single Zn adatom at a triangular-microfacet step edge (B step) on the (111) face of Ir by r2SCAN+rVV10 (remark: the program warned about an electronic state) -> E(step foot) − E(terrace) -0.763 eV